Computed values

Formula & System & Method & Remark & Result \\
\hline
amorphous SiO2 with 4.1 OH per nm² & reaction O-H* + Si(nPr)Cl3 → O-Si(nPr)Cl2* + HCl (first ligand exchange), 1.45 nm² cell & transition-state theory on r²SCAN+rVV10 & this method missed its lab check on barriers; a higher saddle may lie on the way; one patch of a glass that a learned potential made & log10 of the rate constant of crossing the barrier in s⁻¹ (from the adsorbed state, 300 °C) 0.7; log10 of the rate constant of crossing the barrier in s⁻¹ (from the adsorbed state, 400 °C) 2.3 \\
otherwise clean Si(001)-(2×1) with a Ge top layer & reaction SiHCl2* → SiCl2* + H* (decomposition of an adsorbed fragment; the group's H moves to a surface Ge atom that is two bonds from its site, and its Si atom bonds to a surface Ge atom that is three or more bonds from its site) at the two atoms of one dimer (Ge-SiHCl2 and Ge-H), cell cross-section 2.36 nm² parallel to the surface & transition-state theory on rev-vdW-DF2//r²SCAN+rVV10 & r2SCAN+rVV10 missed its lab check on barriers; a bare dimer is flat rather than buckled in some state; a lower path may exist; a spin crossing wasn't calculated; its electronic state is in doubt & log10 of the rate constant of crossing the barrier in s⁻¹ (400 °C) 1.2; log10 of the rate constant of crossing the barrier in s⁻¹ (600 °C) 3.8; log10 of the rate constant of crossing the barrier in s⁻¹ (800 °C) 5.5; log10 of the rate constant of crossing the barrier in s⁻¹ (1000 °C) 6.6 \\
clean InN(10-10) surface & reaction Zn (adatom) + In (top layer) → Zn (top layer) + In (adatom) (an adatom's exchange into the top layer), cell cross-section 1.61 nm² parallel to the surface & transition-state theory on r²SCAN+rVV10 & not checked against measurements & log10 of the rate constant of crossing the barrier in s⁻¹ (400 °C) 6.2; log10 of the rate constant of crossing the barrier in s⁻¹ (550 °C) 7.4; log10 of the rate constant of crossing the barrier in s⁻¹ (700 °C) 8.3 \\
otherwise H-passivated Si(001)-2×1 surface with rebonded SB steps & reaction SiH3* + H* → SiH2* + H2(g) (elimination from an adsorbed fragment; the group's H leaves with the other site's H) at two neighbouring rebonded atoms at a step's foot (Si-SiH3 and Si-H), cell cross-section 4.73 nm² parallel to the surface & transition-state theory on HSE06-D3(BJ)//r²SCAN+rVV10 with a CCSD(T) cluster correction & not checked against measurements & log10 of the rate constant of crossing the barrier in s⁻¹ (400 °C) -12.1; log10 of the rate constant of crossing the barrier in s⁻¹ (600 °C) -6.4; log10 of the rate constant of crossing the barrier in s⁻¹ (800 °C) -2.9; log10 of the rate constant of crossing the barrier in s⁻¹ (1000 °C) -0.4 \\
H-covered Si(001)-2×1, with one P atom in the nearest like top site that isn't bonded to the site & reaction H* + H* → H2(g) (recombinative desorption) at the two atoms of one dimer (Si-H and Si-H), no H bonded to P, surface unit cell of 2.36 nm² & transition-state theory on RPBE//r²SCAN+rVV10 & r2SCAN+rVV10 missed its lab check on barriers & log10 of the rate constant of crossing the barrier in s⁻¹ (400 °C) -5.1; log10 of the rate constant of crossing the barrier in s⁻¹ (600 °C) -0.8; log10 of the rate constant of crossing the barrier in s⁻¹ (800 °C) 1.9; log10 of the rate constant of crossing the barrier in s⁻¹ (1000 °C) 3.7 \\
H-passivated Ge(100)-(2×1), each dimer atom bonded to one H & reaction Ge-H* + AlMe3 → Ge-AlMe2* + CH4 (ligand exchange on a hydrogen-ended surface), cell cross-section 1.28 nm² parallel to the surface & transition-state theory on r²SCAN+rVV10 & not checked against measurements & log10 of the rate constant of crossing the barrier in s⁻¹ (from the adsorbed state, 300 °C) 6.2; log10 of the rate constant of crossing the barrier in s⁻¹ (from the adsorbed state, 400 °C) 7.2 \\
hydroxylated α-Al2O3(0001), with 15.3 bridging OH per nm² & reaction O-H* + AlEt3 → O-AlEt2* + C2H6 (first ligand exchange), 1.37 nm² cell & transition-state theory on HSE06-D3(BJ)//r²SCAN+rVV10 & r2SCAN+rVV10 missed its lab check on barriers; a higher saddle may lie on the way & log10 of the rate constant of crossing the barrier in s⁻¹ (from the adsorbed state, 100 °C) 4.4; log10 of the rate constant of crossing the barrier in s⁻¹ (from the adsorbed state, 200 °C) 6.1; log10 of the rate constant of crossing the barrier in s⁻¹ (from the adsorbed state, 300 °C) 7.3; log10 of the rate constant of crossing the barrier in s⁻¹ (from the adsorbed state, 400 °C) 8.1 \\
amorphous Ta2O5 with 4.7 OH groups per square nanometer & reaction O-H* + AlMe2Cl → O-AlMeCl* + CH4 (first ligand exchange), cell cross-section 1.27 nm² parallel to the surface & transition-state theory on rev-vdW-DF2//r²SCAN+rVV10 & r2SCAN+rVV10 missed its lab check on barriers; one patch of a glass that a learned potential made; other bonds change too & log10 of the rate constant of crossing the barrier in s⁻¹ (from the adsorbed state, 100 °C) 5.6; log10 of the rate constant of crossing the barrier in s⁻¹ (from the adsorbed state, 200 °C) 7.0; log10 of the rate constant of crossing the barrier in s⁻¹ (from the adsorbed state, 300 °C) 8.0; log10 of the rate constant of crossing the barrier in s⁻¹ (from the adsorbed state, 400 °C) 8.6 \\
β-Si3N4 (0001) surface with NH2 and NH densities of 6.0 and 6.0 nm⁻², respectively & reaction N-H* + SiH3(NiPr2) → N-SiH3* + HNiPr2 (first ligand exchange), cell cross-section 1.50 nm² parallel to the surface & transition-state theory on ωB97M-V//r²SCAN+rVV10 & r2SCAN+rVV10 missed its lab check on barriers & log10 of the rate constant of crossing the barrier in s⁻¹ (from the adsorbed state, 100 °C) -7.4; log10 of the rate constant of crossing the barrier in s⁻¹ (from the adsorbed state, 200 °C) -3.3; log10 of the rate constant of crossing the barrier in s⁻¹ (from the adsorbed state, 300 °C) -0.6; log10 of the rate constant of crossing the barrier in s⁻¹ (from the adsorbed state, 400 °C) 1.3 \\
clean GaN(10-10) & reaction B(C2H5)3(g) → B(C2H5)2* + C2H5* (dissociative adsorption; B(C2H5)2 goes to the N atom and C2H5 to the Ga atom) at two top atoms that surface each other across a trough (bare Ga and bare N), 1.32 nm² cell & transition-state theory on ωB97M-V//r²SCAN+rVV10 & r2SCAN+rVV10 missed its lab check on barriers & log10 of the rate constant of crossing the barrier in s⁻¹ (from the adsorbed state, 700 °C) 10.6; log10 of the rate constant of crossing the barrier in s⁻¹ (from the adsorbed state, 900 °C) 11.1; log10 of the rate constant of crossing the barrier in s⁻¹ (from the adsorbed state, 1100 °C) 11.4 \\
otherwise H-covered 4H-SiC(0001) with bilayer steps & reaction Br* + H* → HBr(g) (recombinative desorption) at an atom of a step's edge and a top atom bonded to it (C-Br and Si-H), 2.62 nm² cell & transition-state theory on rev-vdW-DF2//r²SCAN+rVV10 & r2SCAN+rVV10 missed its lab check on barriers; a spin crossing wasn't calculated; a structure isn't fully relaxed; its electronic state is in doubt & log10 of the rate constant of crossing the barrier in s⁻¹ (1100 °C) 6.3; log10 of the rate constant of crossing the barrier in s⁻¹ (1350 °C) 7.5; log10 of the rate constant of crossing the barrier in s⁻¹ (1600 °C) 8.4 \\